Task: estimate the r2SCAN+rVV10 result for MgZnO2 in R-3m.
Answer: ρ_calc 5.36 g/cm³, energy above the lowest-energy combination of other phases 38 meV per atom and atomization energy per atom 4.61 eV/atom

Task: estimate the DFT-r2SCAN result for Pd4GaGe3 in Pm, monoclinic.
Answer: ρ_calc 9.27 g/cm³, energy above the lowest-energy combination of other phases -1 meV per atom, atomization energy per atom 4.34 eV/atom and electronic DOS g(EF) 0.23 per eV per atom

Q: What does r2SCAN+rVV10 give for In2TeSe2 in Cc, monoclinic?
A: The ρ_calc is 5.51 g/cm³, the energy above the lowest-energy combination of other phases is 11 meV per atom and the atomization energy per atom is 3.22 eV/atom.

Q: What does DFT-r2SCAN give for ScAu2 in I4/mmm, tetragonal?
A: The ρ_calc is 13.27 g/cm³, the energy above the lowest-energy combination of other phases is -94 meV per atom, the atomization energy per atom is 4.50 eV/atom and the electronic DOS g(EF) is 0.34 per eV per atom.

Task: estimate the DFT-r2SCAN result for monoclinic DyNbO4.
Answer: ρ_calc 7.20 g/cm³ and energy above the lowest-energy combination of other phases -114 meV per atom

Task: estimate the DFT-r2SCAN result for BaIr2Si2 in P21/c, monoclinic.
Answer: ρ_calc 9.33 g/cm³, energy above the lowest-energy combination of other phases -125 meV per atom, atomization energy per atom 6.08 eV/atom and electronic DOS g(EF) 0.31 per eV per atom

Q: What does r2SCAN+rVV10 give for CuZr2S4 in Fd-3m?
A: The ρ_calc is 4.46 g/cm³, the energy above the lowest-energy combination of other phases is -5 meV per atom, the atomization energy per atom is 5.61 eV/atom and the electronic DOS g(EF) is 0.38 per eV per atom.

Q: What does DFT-r2SCAN give for Ho2O3 in P-3m1?
A: The ρ_calc is 9.52 g/cm³ and the energy above the lowest-energy combination of other phases is 51 meV per atom.
In the lab, Ho2O3 (cubic, Ia-3) shows a density of 8310 kg/m³, or 8.31 g/cm³.

Task: estimate the DFT-r2SCAN result for Co6GeSi in P4/mmm.
Answer: ρ_calc 8.58 g/cm³, energy above the lowest-energy combination of other phases 15 meV per atom, atomization energy per atom 4.74 eV/atom and electronic DOS g(EF) 0.46 per eV per atom

Task: estimate the DFT-r2SCAN result for Mg2Si in Fm-3m, cubic.
Answer: ρ_calc 2.01 g/cm³, energy above the lowest-energy combination of other phases -85 meV per atom and atomization energy per atom 2.90 eV/atom
When it is measured, the density is 1.99 g/cm³ (300 K).

Q: What does DFT-r2SCAN give for Sr3CrN4 in Pbca?
A: The ρ_calc is 4.51 g/cm³, the energy above the lowest-energy combination of other phases is -39 meV per atom and the atomization energy per atom is 4.59 eV/atom.

Task: estimate the DFT-r2SCAN result for In6TeO12 in R-3, rhombohedral.
Answer: ρ_calc 7.16 g/cm³, energy above the lowest-energy combination of other phases 4 meV per atom and atomization energy per atom 4.39 eV/atom

Q: What does DFT-r2SCAN give for Cu3PO4 in P-3m1, trigonal?
A: The ρ_calc is 5.22 g/cm³, the energy above the lowest-energy combination of other phases is 98 meV per atom and the atomization energy per atom is 4.56 eV/atom.

Q: What does r2SCAN+U give for Li2MnW2O8 in P-1, triclinic?
A: The ρ_calc is 6.68 g/cm³ and the energy above the lowest-energy combination of other phases is -3 meV per atom.

Task: estimate the DFT-r2SCAN result for YZrCo6 in R3m, rhombohedral.
Answer: ρ_calc 7.94 g/cm³, energy above the lowest-energy combination of other phases 46 meV per atom, atomization energy per atom 4.90 eV/atom and electronic DOS g(EF) 1.08 per eV per atom

Q: What does r2SCAN+rVV10 give for LaNiGa in P21/c, monoclinic?
A: The ρ_calc is 7.25 g/cm³, the energy above the lowest-energy combination of other phases is -42 meV per atom, the atomization energy per atom is 4.67 eV/atom and the electronic DOS g(EF) is 0.46 per eV per atom.

Task: estimate the r2SCAN+rVV10 result for rock-salt LaAs.
Answer: ρ_calc 6.03 g/cm³, energy above the lowest-energy combination of other phases -270 meV per atom, atomization energy per atom 5.48 eV/atom and electronic DOS g(EF) 0.02 per eV per atom
Experimentally, LaAs (Fm-3m) has a cohesive energy of 1039 kJ/mol (heats of formation).

Q: What does DFT-r2SCAN give for CaPdZn in Pnma?
A: The ρ_calc is 5.88 g/cm³, the energy above the lowest-energy combination of other phases is -16 meV per atom, the atomization energy per atom is 3.20 eV/atom and the electronic DOS g(EF) is 0.35 per eV per atom.

Task: estimate the optB86b-vdW result for K2Pt2Ge in C2/c (no spin).
Answer: ρ_calc 7.41 g/cm³ and electronic DOS g(EF) 0.272 per eV per atom

Q: What does DFT-r2SCAN give for CaCdTi2O6 in R3, rhombohedral?
A: The ρ_calc is 4.78 g/cm³, the energy above the lowest-energy combination of other phases is 17 meV per atom and the atomization energy per atom is 5.94 eV/atom.

Task: estimate the DFT-r2SCAN result for RbPd4As2 in Cmmm.
Answer: ρ_calc 7.45 g/cm³, energy above the lowest-energy combination of other phases 25 meV per atom, atomization energy per atom 3.70 eV/atom and electronic DOS g(EF) 0.66 per eV per atom

Task: estimate the DFT-r2SCAN result for Pd4Cu3Ge in I4/mmm, tetragonal.
Answer: ρ_calc 10.60 g/cm³, energy above the lowest-energy combination of other phases 17 meV per atom, atomization energy per atom 4.26 eV/atom and electronic DOS g(EF) 0.29 per eV per atom

Task: estimate the DFT-r2SCAN result for NaGaO2 in R-3m, rhombohedral.
Answer: ρ_calc 5.08 g/cm³, energy above the lowest-energy combination of other phases 16 meV per atom and atomization energy per atom 4.44 eV/atom
Experiment gives NaGaO2 (β-NaFeO2 type, Pna21) a density of 3.91 g/cm³.

Task: estimate the r2SCAN+rVV10 result for HgIn2Se3 in R3m, rhombohedral.
Answer: ρ_calc 6.25 g/cm³, energy above the lowest-energy combination of other phases 127 meV per atom and atomization energy per atom 2.79 eV/atom

Q: What does DFT-r2SCAN give for V16Se15I in Cm?
A: The ρ_calc is 5.86 g/cm³, the energy above the lowest-energy combination of other phases is 67 meV per atom, the atomization energy per atom is 4.53 eV/atom and the electronic DOS g(EF) is 0.34 per eV per atom.

Q: What does DFT-r2SCAN give for AgInSe2 in R-3m, rhombohedral?
A: The ρ_calc is 7.00 g/cm³, the energy above the lowest-energy combination of other phases is 66 meV per atom and the atomization energy per atom is 3.05 eV/atom.
Experiment gives AgInSe2 (I-42d) a cohesive energy of 3.122 eV per atom (mass spectrometry). Experiment gives AgInSe2 (chalcopyrite, I-42d) a density of 5.81 g/cm³ (X-ray).

Q: What does r2SCAN+rVV10 give for AgPS3 in C2/m, monoclinic?
A: The ρ_calc is 3.72 g/cm³, the energy above the lowest-energy combination of other phases is -1 meV per atom and the atomization energy per atom is 3.43 eV/atom.

Task: estimate the DFT-r2SCAN result for TaNi15Si24 in P3m1.
Answer: ρ_calc 5.45 g/cm³, energy above the lowest-energy combination of other phases 94 meV per atom, atomization energy per atom 5.06 eV/atom and electronic DOS g(EF) 0.27 per eV per atom

Task: estimate the DFT-r2SCAN result for Y4Ga2O9 in P21/c, monoclinic.
Answer: ρ_calc 5.05 g/cm³, energy above the lowest-energy combination of other phases 29 meV per atom and atomization energy per atom 6.46 eV/atom

Task: estimate the DFT-r2SCAN result for TaPd6Pt in I4/mmm, tetragonal.
Answer: ρ_calc 13.89 g/cm³, energy above the lowest-energy combination of other phases 16 meV per atom, atomization energy per atom 5.15 eV/atom and electronic DOS g(EF) 0.39 per eV per atom

Q: What does r2SCAN+rVV10 give for Ba2NF in R-3m?
A: The ρ_calc is 5.67 g/cm³, the energy above the lowest-energy combination of other phases is -12 meV per atom and the atomization energy per atom is 4.54 eV/atom.

Task: estimate the DFT-r2SCAN result for Ni5Cu7 in P-3m1.
Answer: ρ_calc 9.26 g/cm³, energy above the lowest-energy combination of other phases 13 meV per atom, atomization energy per atom 4.20 eV/atom and electronic DOS g(EF) 0.66 per eV per atom